DFT results

Within PBEsol ΔSCF on r²SCAN+rVV10 geometries, a surface Hf atom (bonded to 6 O, and to N of the adsorbate; 3.1 Å below the adsorbate-free surface's top heavy atom) beside the adsorbed product of the step O-H* + O-Hf(NMe2)3* → (O)2Hf(NMe2)2* + HNMe2 (earlier: Hf(NMe2)4 binds at O-H and loses NMe2 as HNMe2) on amorphous HfO2 with a surface OH density of 6.7 nm⁻² (at a coverage of 0.84/nm²) (remark: its lab check passed, but had no case like this; one small patch, and a learned potential made the glass; its calibration, in a metal, may not carry over; the product may have lower forms; less sure for a transition metal in a compound) is found to have a Hf 4f7/2 BE (vs. E_vac of the adsorbate-free surface, one-point calibration to experiment) of 20.30 eV.